DFT results

low-density non-crystalline InGaZnO4 (mass density 5.24 g/cm³), O atom (bonded to 2 In and 2 Zn; 3.67 Å from the defect) (the higher in shift of 2 such) at interstitial H (charge +1; as a hydroxyl; nearest metals Zn at 2.5 Å, Zn at 2.5 Å, In at 2.8 Å, In at 2.8 Å and Ga at 2.9 Å) | r²SCAN (remark: not checked against measurements; a learned potential made the glass; includes a lasting rearrangement of the glass; without the cell's charged background, about 0.2 eV higher per unit of positive charge; with the core hole its sign may differ) | initial-state O 1s binding energy relative to the average for oxygen in the defect-free film 0.38 eV | initial-state contribution to the O 1s binding energy shift, referenced to the same atom with no defect present 0.06 eV
amorphous In-Zn oxide (In:Zn = 5:1), O atom (neighbours In at 2.05 Å (which has 5 O), In at 2.10 Å (6 O), In at 2.19 Å (6 O); H at 2.28 Å; 2.28 Å from the defect) at interstitial H (charge -1; as H on metal; nearest metals In at 1.9 Å, In at 2.0 Å, In at 2.2 Å, In at 3.2 Å and Zn at 3.3 Å) | r²SCAN (remark: not checked against measurements; a learned potential made the glass; usually not the lowest form at this charge; without the cell's charged background, about 0.2 eV higher per unit of positive charge; with the core hole its sign may differ) | initial-state O 1s binding energy relative to the average for oxygen in the defect-free film -0.53 eV | initial-state contribution to the O 1s binding energy shift, referenced to the same atom with no defect present -0.93 eV
amorphous Ga2O3, O atom (bonded to 3 Ga; 2.41 Å from the defect) at an O vacancy (charge 0; the missing O was bonded to 4 Ga; nearest metals Ga at 1.4 Å, Ga at 2.0 Å, Ga at 2.1 Å, Ga at 2.2 Å and Ga at 3.4 Å) | r²SCAN (remark: not checked against measurements; a learned potential made the glass; with the core hole its sign may differ) | initial-state O 1s binding energy relative to the average for oxygen in the defect-free film 0.44 eV | initial-state contribution to the O 1s binding energy shift, referenced to the same atom with no defect present 0.43 eV
amorphous In-Ga-Zn oxide (In:Ga:Zn = 3:1:1), O atom (bonded to 2 In and 1 Zn; 3.21 Å from the defect) at an O vacancy (charge +2; the missing O was bonded to 2 In and 2 Zn; nearest metals Zn at 2.2 Å, In at 2.4 Å, In at 2.5 Å, Zn at 2.7 Å and Ga at 3.4 Å) | r²SCAN (remark: not checked against measurements; a learned potential made the glass; without the cell's charged background, about 0.2 eV higher per unit of positive charge; with the core hole its sign may differ) | initial-state O 1s binding energy relative to the average for oxygen in the defect-free film 0.33 eV | initial-state contribution to the O 1s binding energy shift, referenced to the same atom with no defect present 0.29 eV
amorphous In-Ga-Zn oxide (In:Ga:Zn = 2:1:2), O atom (bonded to 1 In, 2 Ga and 1 Zn; 3.90 Å from the defect) at an O vacancy (charge +2; the missing O was bonded to 2 In, 1 Ga and 1 Zn; nearest metals Zn at 2.0 Å, Ga at 2.4 Å, In at 2.4 Å, In at 2.4 Å and Zn at 3.2 Å) | r²SCAN (remark: not checked against measurements; a learned potential made the glass; includes a lasting rearrangement of the glass; without the cell's charged background, about 0.2 eV higher per unit of positive charge; with the core hole its sign may differ) | initial-state O 1s binding energy relative to the average for oxygen in the defect-free film -0.22 eV | initial-state contribution to the O 1s binding energy shift, referenced to the same atom with no defect present -0.41 eV
amorphous In-Zn oxide (In:Zn = 1:3), O atom (bonded to 1 In and 3 Zn; 2.50 Å from the defect) at interstitial H (charge -1; as H on metal; nearest metals Zn at 1.6 Å, Zn at 1.7 Å, Zn at 2.6 Å, Zn at 2.6 Å and Zn at 2.8 Å) | r²SCAN (remark: not checked against measurements; a learned potential made the glass; usually not the lowest form at this charge; includes a lasting rearrangement of the glass; without the cell's charged background, about 0.2 eV higher per unit of positive charge; with the core hole its sign may differ) | initial-state O 1s binding energy relative to the average for oxygen in the defect-free film 0.11 eV | initial-state contribution to the O 1s binding energy shift, referenced to the same atom with no defect present -0.12 eV
a-InGaO (In:Ga = 3:1), O atom (bonded to 3 In and 1 Ga; 2.90 Å from the defect) at an O vacancy holding one H (charge +1; as H on metal; the missing O was bonded to 3 In and 1 Ga; nearest metals In at 2.1 Å, In at 2.4 Å, In at 2.5 Å, Ga at 3.2 Å and Ga at 3.4 Å) | r²SCAN (remark: not checked against measurements; a learned potential made the glass; includes a lasting rearrangement of the glass; without the cell's charged background, about 0.2 eV higher per unit of positive charge; with the core hole its sign may differ) | initial-state O 1s binding energy relative to the average for oxygen in the defect-free film 0.25 eV | initial-state contribution to the O 1s binding energy shift, referenced to the same atom with no defect present -0.04 eV
amorphous 1:3:6 indium-gallium-zinc oxide, O atom (bonded to 1 In, 2 Ga and 1 Zn; 3.65 Å from the defect) at an O vacancy (charge +2; the missing O was bonded to 1 Ga and 3 Zn; nearest metals Zn at 2.1 Å, Zn at 2.4 Å, Ga at 2.5 Å, Ga at 2.9 Å and Zn at 3.2 Å) | r²SCAN (remark: not checked against measurements; a learned potential made the glass; the structure isn't a minimum in HSE06; includes a lasting rearrangement of the glass; without the cell's charged background, about 0.2 eV higher per unit of positive charge; with the core hole its sign may differ) | initial-state O 1s binding energy relative to the average for oxygen in the defect-free film 0.78 eV | initial-state contribution to the O 1s binding energy shift, referenced to the same atom with no defect present 0.21 eV
amorphous 4:2:3 indium-gallium-zinc oxide, O atom (bonded to 2 In and 2 Zn; 3.06 Å from the defect) at an O vacancy holding one H (charge -1; as H on metal; the missing O was bonded to 2 In and 1 Zn; nearest metals In at 1.7 Å, In at 2.1 Å, Zn at 2.1 Å, In at 3.4 Å and In at 3.5 Å) | r²SCAN (remark: not checked against measurements; a learned potential made the glass; metals trap two of the electrons, and in HSE06 such forms are almost never as stable as charge +1; without the cell's charged background, about 0.2 eV higher per unit of positive charge; with the core hole its sign may differ) | initial-state O 1s binding energy relative to the average for oxygen in the defect-free film -0.49 eV | initial-state contribution to the O 1s binding energy shift, referenced to the same atom with no defect present 0.04 eV
amorphous 3:1:2 indium-gallium-zinc oxide, O atom (bonded to 1 In, 1 Ga and 2 Zn; 2.91 Å from the defect) at an O vacancy holding two H (charge +2; as one H on metal and a hydroxyl; the missing O was bonded to 2 In and 1 Ga; nearest metals Ga at 1.8 Å, In at 2.2 Å, In at 2.4 Å, Ga at 3.4 Å and Zn at 3.5 Å) | r²SCAN (remark: not checked against measurements; a learned potential made the glass; without the cell's charged background, about 0.2 eV higher per unit of positive charge; with the core hole its sign may differ) | initial-state O 1s binding energy relative to the average for oxygen in the defect-free film 1.34 eV | initial-state contribution to the O 1s binding energy shift, referenced to the same atom with no defect present 0.39 eV